excess oxygen atom in a-Ta4N5, mean of the model structures by r²SCAN (remark: not checked against measurements; a most stable site has a host atom moved to another place, and a lower one may have been missed; a lower path may have been missed; a learned potential made the glass) → zero-point correction to the activation energy of diffusion 0.00 eV